First-principles data

We ran SevenNet-l3i5 (machine-learned potential) on IrCo3Te8 [C2/m, monoclinic] (remark: doubtful: it includes the strain energy of another functional's geometry) and found that its formation enthalpy is -0.22 eV/atom.
We ran mBEEF on TiCoNi4Al4 [Cm, monoclinic] (remark: doubtful: it includes the strain energy of another functional's geometry) and found that its formation enthalpy is -0.70 eV/atom.
We ran LDA on Zr2Zn3Al2Sn [F222, orthorhombic] (remark: doubtful: it includes the strain energy of another functional's geometry) and found that its formation enthalpy is -0.42 eV/atom.
When Zn2Ge2SbAs3 [C2, monoclinic] is calculated with HSE06, the formation enthalpy is -0.19 eV/atom.
We ran r2SCAN on Ti3CN2 [Cmcm, orthorhombic] and found that its formation enthalpy is -1.68 eV/atom.
When Ca6CuPdGa6Sn4 [P-62m, hexagonal] is calculated with PBEsol, the formation enthalpy is -0.55 eV/atom.
We ran MACE-MPA-0 (machine-learned potential) on NiAs-type TiS and found that its formation enthalpy is -1.45 eV/atom. As measured, it has a formation enthalpy of -271.96 kJ/mol (NiAs type, 298 K).
When MgCo3Al2 [P4/mmm, tetragonal] is calculated with PET-OMat-S (machine-learned potential), the formation enthalpy is -0.36 eV/atom.
We ran LDA on Ni2Cu3Al4In [Cm, monoclinic] (remark: doubtful: it includes the strain energy of another functional's geometry) and found that its formation enthalpy is -0.29 eV/atom.
We ran HSE06 on LiAl2In3S4Se4 [P-4, tetragonal] and found that its formation enthalpy is -0.91 eV/atom.
We ran r2SCAN-L on ScHf3Te8 [C2/m, monoclinic] (remark: doubtful: it includes the strain energy of another functional's geometry) and found that its formation enthalpy is -0.98 eV/atom.
We ran HSE06 on CsCaSbCl6 [P312, trigonal] and found that its formation enthalpy is -1.76 eV/atom.
When Ca4S3 [R-3m] is calculated with SevenNet-0 (machine-learned potential), the formation enthalpy is -1.77 eV/atom.
When Zr2Pd2InBi [I-42d, tetragonal] is calculated with LAK (remark: doubtful: it includes the strain energy of another functional's geometry), the formation enthalpy is -0.51 eV/atom.
When KRbGeI4 [Cmcm, orthorhombic] is calculated with PBEsol+D3 (remark: doubtful: it includes the strain energy of another functional's geometry), the formation enthalpy is -1.49 eV/atom.
When Ba2TaAs3 [Cmcm, orthorhombic] is calculated with r2SCAN, the formation enthalpy is -1.11 eV/atom.
When SrCa2Mg2Ga2 [R-3m, rhombohedral] is calculated with r2SCAN+SOC (remark: doubtful: it includes the strain energy of another functional's geometry), the formation enthalpy is -0.31 eV/atom.
When KRbLiHgF6 [F-43m, cubic] is calculated with PBEsol, the formation enthalpy is -2.18 eV/atom.
When CaSiO3-walstromite is calculated with LDA (remark: doubtful: it includes the strain energy of another functional's geometry), the formation enthalpy is -3.38 eV/atom. Measurements on it find a formation enthalpy of -1630 kJ/mol, or -3.379 eV/atom (wollastonite, 298 K, derived from reaction equilibria, phase equilibrium experiments).
When a sheet of Si2Te3 [P-31m, trigonal] (1 layer) is calculated with PET-OMat-S (machine-learned potential) (remark: doubtful: it includes the strain energy of another functional's geometry), the formation enthalpy is 0.01 eV/atom.
When Co4InO8 [F-43m, cubic] is calculated with HSE06 (remark: doubtful: it includes the strain energy of another functional's geometry), the formation enthalpy is -1.20 eV/atom.
We ran TM on CaHfSiO5 [C2/c, monoclinic] (remark: doubtful: it includes the strain energy of another functional's geometry) and found that its formation enthalpy is -3.30 eV/atom.
We ran PET-OMAD-S (machine-learned potential) on MgCd2ZnTe2S2 [Cmm2, orthorhombic] and found that its formation enthalpy is -0.64 eV/atom.
We ran optPBE-vdW on Hf4S3Se4Te [P3m1, trigonal] and found that its formation enthalpy is -1.44 eV/atom.
When CaNi2Ga2 [P4/nmm] is calculated with PET-OMat-S (machine-learned potential), the formation enthalpy is -0.44 eV/atom.
We ran HSE06 on PbCd3Se4 [Pm, monoclinic] and found that its formation enthalpy is -0.65 eV/atom.
We ran LDA on B20 CrGe [P213] (remark: doubtful: it includes the strain energy of another functional's geometry) and found that its formation enthalpy is -0.04 eV/atom.
When Fe4CoNi15 [P4/mmm, tetragonal] is calculated with SevenNet-0 (machine-learned potential), the formation enthalpy is -0.02 eV/atom.
We ran PET-OMat-S (machine-learned potential) on Co2AgAl [P3m1, trigonal] and found that its formation enthalpy is 0.09 eV/atom.
When Cs4KCuBi2 [R-3m, rhombohedral] is calculated with PBEsol, the formation enthalpy is -0.28 eV/atom.
When YSc2Hf3Ir6 [Immm, orthorhombic] is calculated with LDA (remark: doubtful: it includes the strain energy of another functional's geometry), the formation enthalpy is -0.92 eV/atom.
When MoReS3Se [P2/m, monoclinic] is calculated with rev-vdW-DF2 (remark: doubtful: it includes the strain energy of another functional's geometry), the formation enthalpy is -0.69 eV/atom.